## gaseous Zr(NEtMe)4, name: tetrakis(ethylmethylamido)zirconium (TEMAZ)
ωB97M-V//ωB97X-D3(BJ) results
N 2p component of the MO emptied upon vertical ionization: 76 %
H 1s component of the MO emptied upon vertical ionization: 13 %
C 2p component of the MO emptied upon vertical ionization: 6 %
hole-orbital RMS radius (vertical ionisation): 2.2 Å

## the gas-phase dissociative electron attachment e⁻ + Mo(CO)2(NO) → Mo(CO)2⁻ + NO
CCSD(T)//ωB97X-D3(BJ) results
remark: not checked against measurements; some of this molecule's thresholds have a large triples correction; spin-contaminated
0 K thermochemical threshold energy: 1.39 eV

## m-HfO2, Li_i-Si_Hf, charge -1, C1 symmetry, atom: the defect's Si, with 3 O and 1 Li as neighbours
DFT (r2SCAN) results
largest wavenumber from the one-atom partial Hessian (rest of the lattice frozen): 552 cm-1
Einstein wavenumber along the intermediate principal axis (all other atoms fixed): 482 cm-1
lowest principal Einstein frequency of the atom with the rest of the lattice held fixed: 412 cm-1

## h-BN in P6_3/mmc, No. 194, Ce_B
r²SCAN+rVV10 with HSE06 band edges results
remark: not checked against measurements
most positive thermodynamically stable charge state: 1 e
lowest stable charge state: -1 e